Computed values

With hybrid DFT (HSE06), we obtain for V_O with added F near the a-Al<sub>2</sub>O<sub>3</sub>/a-In<sub>3</sub>GaZn<sub>2</sub>O<sub>8</sub> interface (distance from interface 2 into the amorphous In<sub>3</sub>GaZn<sub>2</sub>O<sub>8</sub>: 6.7 Å) (remark: one site in one model; the defect moves or rebonds away from this site; a lower structure may be missing; includes a wider rearrangement of the stack; its depth differs with its charge; not checked against measurements) a defect passivation energy, F<sub>2</sub> molecule reference, mid-gap Fermi level of amorphous In<sub>3</sub>GaZn<sub>2</sub>O<sub>8</sub> (negative = energy released) of -2.17 eV and a ΔE of the reaction defect + HF → passivated defect + 1/2 H<sub>2</sub> at E<sub>F</sub> = midgap of amorphous In<sub>3</sub>GaZn<sub>2</sub>O<sub>8</sub> (ΔE < 0 exothermic) of 0.73 eV.

Calculations on a dangling bond on twofold Si-coordinated N with F added near the Si<sub>2</sub>N<sub>2</sub>O/Si(001) interface (distance from interface 2 into the amorphous Si<sub>2</sub>N<sub>2</sub>O: 3.2 Å) with hybrid DFT (HSE06) (remark: one site in one model; the site was built around H, so may be tight; a lower structure may be missing; not checked against measurements) yield an energy of passivation with F<sub>2</sub> molecules as the source or sink of atoms (E<sub>F</sub> midway between the Si VBM and CBM, negative if exothermic) of -1.51 eV and a reaction energy ΔE of defect + HF → passivated defect + 1/2 H<sub>2</sub> (Fermi level at Si midgap, negative when exothermic) of 1.40 eV.

With DFT (r2SCAN), we obtain for V_O with added F near the a-Hf<sub>0.5</sub>Zr<sub>0.5</sub>O<sub>2</sub>/a-SiO<sub>2</sub> interface (distance from interface 1 into the amorphous Hf<sub>0.5</sub>Zr<sub>0.5</sub>O<sub>2</sub>: 1.2 Å) (remark: one site in one model; a nearby site is lower; a lower state of another sort isn't counted; a lower structure may be missing; not checked against measurements) a defect passivation energy, F<sub>2</sub> molecule reference, mid-gap Fermi level of amorphous Hf<sub>0.5</sub>Zr<sub>0.5</sub>O<sub>2</sub> (negative = energy released) of -5.07 eV and a ΔE of the reaction defect + HF → passivated defect + 1/2 H<sub>2</sub> at E<sub>F</sub> = midgap of amorphous Hf<sub>0.5</sub>Zr<sub>0.5</sub>O<sub>2</sub> (ΔE < 0 exothermic) of -2.25 eV.

Calculations on a Si dangling bond (backed by three O) with added F near the interface of nitrided SiO2 on Si0.75Ge0.25(110) strained to Si (distance from interface 1 into the amorphous SiO<sub>2</sub>: 6.1 Å) with HISS (remark: one site in one model; the site was built around H, so may be tight; a lower structure may be missing; not checked against measurements) yield a passivation reaction energy relative to F<sub>2</sub> molecules, with the Fermi level at Si<sub>0.75</sub>Ge<sub>0.25</sub> midgap (negative if exothermic) of -6.43 eV and a ΔE<sub>r</sub> of passivation by HF releasing 1/2 H<sub>2</sub> (ΔE<sub>r</sub> < 0 exothermic), E<sub>F</sub> = midgap of Si<sub>0.75</sub>Ge<sub>0.25</sub> of -3.39 eV.

With HISS, we obtain for an O vacancy with added F near the interface of Al2O3 on In0.5Ga0.5As(110) (0.3 Å into the amorphous Al2O3 from interface 1, the upper (110) face of In0.5Ga0.5As against Al2O3) (remark: one site in one model; includes a wider rearrangement of the stack; not checked against measurements) a passivation reaction energy relative to F<sub>2</sub> molecules, with the Fermi level at In<sub>0.5</sub>Ga<sub>0.5</sub>As midgap (negative if exothermic) of -3.77 eV and a ΔE<sub>r</sub> of passivation by HF releasing 1/2 H<sub>2</sub> (ΔE<sub>r</sub> < 0 exothermic), E<sub>F</sub> = midgap of In<sub>0.5</sub>Ga<sub>0.5</sub>As of -0.73 eV.

With hybrid DFT (HSE06), we obtain for defect complex of C_O and F near the interface of amorphous SiO<sub>2</sub> on amorphous InGaZnO<sub>4</sub> (distance from interface 1 into the amorphous InGaZnO<sub>4</sub>: 4.0 Å) (remark: one site in one model; includes a wider rearrangement of the stack; an unsure charge correction; not checked against measurements) a defect passivation energy, F<sub>2</sub> molecule reference, mid-gap Fermi level of amorphous InGaZnO<sub>4</sub> (negative = energy released) of -2.28 eV and a ΔE of the reaction defect + HF → passivated defect + 1/2 H<sub>2</sub> at E<sub>F</sub> = midgap of amorphous InGaZnO<sub>4</sub> (ΔE < 0 exothermic) of 0.63 eV.

Calculations on a Si dangling bond (backed by three Si) with added F near the interface of HfO2/SiO2 on Si(001) (model 2) (0.8 Å into the silicon from its upper (001) interface with SiO<sub>2</sub> (interface 1)) with DFT (r2SCAN) (remark: one site in one model; the site was built around H, so may be tight; a lower structure may be missing; not checked against measurements) yield an energy of passivation with F<sub>2</sub> molecules as the source or sink of atoms (E<sub>F</sub> midway between the Si VBM and CBM, negative if exothermic) of -4.96 eV and a reaction energy ΔE of defect + HF → passivated defect + 1/2 H<sub>2</sub> (Fermi level at Si midgap, negative when exothermic) of -2.15 eV.

Calculations on a Si dangling bond (backed by three Si, a centre of the Pb family) with added F near the interface of Si(110) surface covered with SiO<sub>2</sub> (at a depth of 0.9 Å in the Si from interface 2) with DFT (r2SCAN) (remark: one site in one model; the site was built around H, so may be tight; a lower structure may be missing; not checked against measurements) yield an energy of passivation with F<sub>2</sub> molecules as the source or sink of atoms (E<sub>F</sub> midway between the Si VBM and CBM, negative if exothermic) of -4.63 eV and a reaction energy ΔE of defect + HF → passivated defect + 1/2 H<sub>2</sub> (Fermi level at Si midgap, negative when exothermic) of -1.81 eV.

Calculations on an O vacancy with one extra F atom near the interface between (001)-oriented bixbyite In<sub>2</sub>O<sub>3</sub> and an amorphous Al<sub>2</sub>O<sub>3</sub> overlayer (distance from interface 2 into the amorphous Al<sub>2</sub>O<sub>3</sub>: 0.0 Å) with hybrid DFT (HSE06) (remark: one site in one model; includes a wider rearrangement of the stack; a lower structure may be missing; not checked against measurements) yield a passivation reaction energy with respect to F<sub>2</sub> molecules, with the Fermi level at midgap of bixbyite In<sub>2</sub>O<sub>3</sub> (negative = exothermic) of -3.74 eV and a passivation reaction energy (negative if exothermic) from HF, releasing 1/2 H2 (Fermi level at mid-gap of bixbyite In2O3) of -0.84 eV.

With DFT (r2SCAN), we obtain for a complex of one oxygen vacancy and 2 fluorine atoms near the interface of amorphous SiO<sub>2</sub> with the β-Ga<sub>2</sub>O<sub>3</sub>(-201) substrate (β-Ga<sub>2</sub>O<sub>3</sub>, 1.0 Å from interface 1) (remark: one site in one model; not checked against measurements) a passivation reaction energy (negative if exothermic) exchanging atoms with F2 molecules (Fermi level at mid-gap of β-Ga2O3) of -8.15 eV and a passivation reaction energy (negative if exothermic) from 2 HF, releasing H2 (Fermi level at mid-gap of β-Ga2O3) of -2.52 eV.

With r2SCAN+rVV10, we obtain for an O vacancy with added F near the interface of amorphous SiO2 on monolayer MoS2 (1.8 Å into the amorphous SiO2 from interface 1) (remark: one site in one model; includes a wider rearrangement of the stack; not checked against measurements) a passivation reaction energy (negative if exothermic) exchanging atoms with F<sub>2</sub> molecules at a Fermi level at mid-gap of monolayer MoS<sub>2</sub> of -4.76 eV and a passivation reaction energy (negative if exothermic) from HF, releasing 1/2 H2 (Fermi level at mid-gap of monolayer MoS2) of -1.95 eV.

With DFT (r2SCAN), we obtain for V_O–2F complex near the interface of a-HfO<sub>2</sub> on a-SiO<sub>2</sub> (distance from interface 1 into the amorphous SiO<sub>2</sub>: 1.5 Å) (remark: one site in one model; not checked against measurements) a defect passivation energy, F<sub>2</sub> molecule reference, mid-gap Fermi level of amorphous HfO<sub>2</sub> (negative = energy released) of -9.08 eV and a passivation reaction energy ΔE (reactants 2 HF, product H<sub>2</sub>, negative if exothermic), E<sub>F</sub> at amorphous HfO<sub>2</sub> midgap of -3.45 eV.

With DFT (r2SCAN), we obtain for an O vacancy with added 2 F near the interface of SiO2 on 4H-SiC(11-20) (0.6 Å into the amorphous SiO2 from interface 1) (remark: one site in one model; not checked against measurements) a passivation reaction energy referenced to F<sub>2</sub> molecules, with the Fermi level at midgap of 4H-SiC (negative = exothermic) of -7.74 eV and a passivation reaction energy (negative if exothermic) from 2 HF, releasing H2 (Fermi level at mid-gap of 4H-SiC) of -2.11 eV.

Calculations on an O vacancy with added 2 F near the interface of amorphous Al2O3 on SnO(001) (2.7 Å from interface 1 on the SnO side) with HSE06+D3(BJ) (remark: one site in one model; includes a wider rearrangement of the stack; a lower state of another sort isn't counted; its depth differs with its charge; not checked against measurements) yield a passivation reaction energy relative to F<sub>2</sub> molecules, with the Fermi level at SnO midgap (negative if exothermic) of -6.93 eV and a passivation reaction energy (negative if exothermic) from 2 HF, releasing H2 (Fermi level at mid-gap of SnO) of -1.12 eV.

With DFT (r2SCAN), we obtain for an O vacancy with added F near the interface of amorphous Al2O3 on β-Ga2O3(-201) (5.0 Å into the amorphous Al2O3 from interface 1) (remark: one site in one model; a lower structure may be missing; not checked against measurements) a passivation reaction energy (negative if exothermic) exchanging atoms with F2 molecules (Fermi level at mid-gap of β-Ga2O3) of -3.88 eV and a passivation reaction energy (negative if exothermic) from HF, releasing 1/2 H2 (Fermi level at mid-gap of β-Ga2O3) of -1.06 eV.